{"formula": "tetragonal LaCu2Si2 (lanthanum copper silicide)", "sg": "I4/mmm", "case": "(100) slab, thickness t = 6.2 Å", "xc": "PET-MAD-S 1.6 (machine-learned potential)", "γ_surf [J/m²]": 1.44}
{"formula": "Nb", "sg": "Im-3m", "case": "(111) surface, 5.7 Å film", "xc": "PBE", "remark": "doubtful: it includes the strain energy of another functional's geometry", "γ_surf [J/m²]": 2.38, "measured": "Nb (Im-3m): mean surface energy 2.1 J/m² (high temperature, printed temperature unit doubtful)"}
{"formula": "tetragonal CoPt3Ni2 intermetallic", "sg": "P4/mmm", "case": "(110) slab, thickness t = 5.7 Å", "xc": "PET-OMat-S (machine-learned potential)", "γ_surf [J/m²]": 2.17}
{"formula": "GeSiN2O", "sg": "P21", "case": "(001) surface, 4.8 Å film", "xc": "WC", "remark": "doubtful: it includes the strain energy of another functional's geometry", "γ_surf [J/m²]": 1.53}
{"formula": "Ta2WRu", "sg": "P4/mmm", "case": "(110) surface, 9.0 Å film", "xc": "PBEsol", "γ_surf [J/m²]": 3.07}
{"formula": "orthorhombic La3Sc intermetallic", "sg": "Imm2", "case": "(100) slab, thickness t = 5.4 Å", "xc": "PET-OMAD-S (machine-learned potential)", "γ_surf [J/m²]": 0.82}
{"formula": "monoclinic Ag2In5 intermetallic", "sg": "C2/m", "case": "(100) slab, thickness t = 5.0 Å", "xc": "PET-MAD-S 1.6 (machine-learned potential)", "γ_surf [J/m²]": 0.55}
{"formula": "monoclinic AuCu3Sn4 intermetallic", "sg": "C2/m", "case": "(010) slab, thickness t = 6.4 Å", "xc": "PET-OMat-S (machine-learned potential)", "γ_surf [J/m²]": 0.74}
{"formula": "tetragonal Li2CaSiO4", "sg": "I-42m", "case": "(100) slab, thickness t = 5.0 Å", "xc": "PBEsol", "γ_surf [J/m²]": 1.00}
{"formula": "W4Mo", "sg": "R-3m", "case": "(0001) surface, 4.5 Å film", "xc": "AM05", "remark": "doubtful: it includes the strain energy of another functional's geometry", "γ_surf [J/m²]": 4.09}
{"formula": "rhombohedral InGaS3 (indium gallium sulfide)", "sg": "R3c", "case": "(11-20) slab, thickness t = 9.5 Å", "xc": "PBEsol+D3", "remark": "doubtful: it includes the strain energy of another functional's geometry", "γ_surf [J/m²]": 0.79}
{"formula": "tetragonal ZrO2", "case": "(100) slab, thickness t = 8.9 Å", "xc": "LDA", "γ_surf [J/m²]": 1.75, "measured": "ZrO2 (tetragonal, P42/nmc): mean surface energy 0.9 J/m² (powder, nanostructure, surface enthalpy, nanocrystalline, area from XRD crystallite size, oxide melt solution calorimetry)"}
{"formula": "rhombohedral Co2PdNi intermetallic", "sg": "R-3m", "case": "(11-20) slab, thickness t = 5.1 Å", "xc": "MACE-MPA-0 (machine-learned potential)", "γ_surf [J/m²]": 1.99}
{"formula": "Au2Cu", "sg": "P-3m1", "case": "(0001) surface, 6.6 Å film", "xc": "EAM (force field)", "γ_surf [J/m²]": 1.01}
{"formula": "PtZnAl4", "sg": "I422", "case": "(100) surface, 12.3 Å film", "xc": "PET-OMat-S (machine-learned potential)", "γ_surf [J/m²]": 0.92}
{"formula": "orthorhombic YMnO3", "case": "(100) slab, thickness t = 8.4 Å", "xc": "SevenNet-0 (machine-learned potential)", "γ_surf [J/m²]": 0.99}
{"formula": "B-Ta2O5", "case": "(001) slab, thickness t = 5.4 Å", "xc": "SevenNet-l3i5 (machine-learned potential)", "γ_surf [J/m²]": 1.38}
{"formula": "orthorhombic Ni3Sn intermetallic", "sg": "Pmmn", "case": "(100) slab, thickness t = 10.5 Å", "xc": "r²SCAN", "remark": "doubtful: it includes the strain energy of another functional's geometry", "γ_surf [J/m²]": 1.57}
{"formula": "wurtzite InAs", "sg": "P6_3mc", "case": "(10-10) slab, thickness t = 11.2 Å", "xc": "PBEsol", "γ_surf [J/m²]": 0.47, "measured": "InAs (F-43m): surface energy 0.43 J/m² (single crystal, (110) face, indentation)"}
{"formula": "tetragonal CdZn2S2Se", "sg": "I-4m2", "case": "(100) slab, thickness t = 9.9 Å", "xc": "PBEsol+D3(BJ)", "remark": "doubtful: it includes the strain energy of another functional's geometry", "γ_surf [J/m²]": 0.68}
{"formula": "hexagonal AlCo intermetallic", "sg": "P-6m2", "case": "(11-20) slab, thickness t = 8.1 Å", "xc": "CHGNet 0.3.0 (machine-learned potential)", "γ_surf [J/m²]": 1.57}
{"formula": "monoclinic In2Ga2PAs3", "sg": "Cm", "case": "(010) slab, thickness t = 6.2 Å", "xc": "PW91", "remark": "doubtful: it includes the strain energy of another functional's geometry", "γ_surf [J/m²]": 0.52}
{"formula": "Sr2N", "sg": "R-3m", "case": "(11-20) surface, 5.8 Å film", "xc": "PBE", "γ_surf [J/m²]": 0.61}
{"formula": "TiSi", "sg": "Cmmm", "case": "(100) surface, 5.5 Å film", "xc": "PET-OMAD-S (machine-learned potential)", "γ_surf [J/m²]": 1.73}